Compound & Space group & System & Method & Remark & Surface energy [J/m²] \\
\hline
Pd$_2$Si & P4/nmm, #129 & (100) slab, film 9.3 angstroms in thickness & PBEsol & - & 1.51 \\
Zr$_4$PdAu & P4/mmm, #123 & (110) slab, film 7.0 angstroms in thickness & HSE06 & doubtful: it includes the strain energy of another functional's geometry & 1.89 \\
Mn2Ag2AlS6 & C2/m & (010) surface, 15.2 Å film & PET-OMat-S (machine-learned potential) & - & 0.42 \\
ZrSnO$_4$ & I-4m2, #119 & (100) slab, film 9.9 angstroms in thickness & r2SCAN+D3(BJ)-ATM & - & 1.34 \\
IrPTe & Pmn2$_1$, #31 & (010) slab, film 4.9 angstroms in thickness & PBEsol & - & 1.43 \\
YAu2Al2 & I4/mmm & (100) surface, 10.2 Å film & MACE-MPA-0 (machine-learned potential) & - & 1.13 \\
ScNiCu & Cmcm, #63 & (100) slab, film 3.9 angstroms in thickness & r2SCAN+rVV10 & - & 1.96 \\
As1 Se3 Tl1 & P2$_{1}$ & (100) slab, 14.3 Å thick film & PET-MAD-S 1.6 (machine-learned potential) & - & 0.30 \\
ordered In$_{0.5}$Al$_{0.5}$Se & P-1, #2 & (110) slab, film 14.1 angstroms in thickness & r2SCAN & doubtful: it includes the strain energy of another functional's geometry & 0.35 \\
Ti$_4$BiN$_2$S & P-6m2, #187 & (11-20) slab, film 8.0 angstroms in thickness & BEEF-vdW & doubtful: it includes the strain energy of another functional's geometry & 1.35 \\
Sr$_2$CdSb$_2$ & Cmc2$_1$, #36 & (100) slab, film 9.5 angstroms in thickness & r2SCAN & - & 0.76 \\
LaIr$_2$In$_2$ & I4/mmm, #139 & (100) slab, film 8.6 angstroms in thickness & PET-MAD-S 1.6 (machine-learned potential) & - & 1.20 \\